crystal & symmetry & functional & largest local magnetic moment (spin contribution) [Bohr magnetons] \\
\hline
Mg12W6O29N & Cm & r²SCAN & 0.627 \\